We ran PBEsol on a neutral P antisite on the Ga site in GaAl3P2As2 in Amm2 (calculated in a cell of 32 atoms) (remark: doubtful) and found that its total spin magnetic moment of the cell is 0.170 μ_B and its max. atomic spin moment ms is 0.019 μ_B.
When neutral interstitial La in LaAgOSe in P4/nmm (calculated in a cell of 32 atoms) is calculated with r²SCAN, the total spin magnetic moment of the cell is 1 μ_B and the max. atomic spin moment ms is 0.129 μ_B.
We ran LDA on neutral interstitial P in CsTaP2O8 in C2/m (calculated in a cell of 48 atoms) and found that its total spin magnetic moment of the cell is 1 μ_B and its max. atomic spin moment ms is 0.202 μ_B.
We ran r2SCAN+D3(BJ) on a neutral N vacancy (3-fold site) in SrMg2WN4 in Pmn21 (32-atom cell) and found that its total spin magnetic moment of the cell is 1 μ_B and its max. atomic spin moment ms is 0.192 μ_B.
When Cr incorporated on the Pd sublattice in PdPbF6 in R-3m (1 of 4 replaced) is calculated with r2SCAN+rVV10, the total spin magnetic moment of the cell is 2 μ_B and the max. atomic spin moment ms is 1.774 μ_B.
When a neutral As vacancy (site 2 of 5) in Al6As5Sb in P3m1 (48-atom cell) is calculated with rev-vdW-DF2 (remark: doubtful: the moment doesn't fit the electron count, so bands are partly filled on this k-mesh), the total spin magnetic moment of the cell is 0.719 μ_B and the max. atomic spin moment ms is 0.035 μ_B.
When Ba incorporated on the Mg sublattice in MgVI4 in R-3m (1 of 4 replaced) is calculated with rVV10, the total spin magnetic moment of the cell is 12 μ_B and the max. atomic spin moment ms is 2.803 μ_B.
When Cr incorporated on the Cu sublattice (site 1 of 2) in enargite-type Cu3PS4 (8.33% Cr doping) is calculated with r²SCAN, the total spin magnetic moment of the cell is 5 μ_B and the max. atomic spin moment ms is 3.807 μ_B.